| Compound | System | Theory | Length of the new N-H bond in the product [Å] |
|---|---|---|---|
| F/NH-terminated β-Si$_3$N$_4$(0001) (6.0 F/nm², 6.0 NH/nm²) | etch step (*N)SiF3 + HF(g) → *NH + SiF4(g) (HF breaking the last Si-N back bond; once the site has reacted with 2 HF), 1.50 nm² cell | r2SCAN+rVV10 | 1.01 |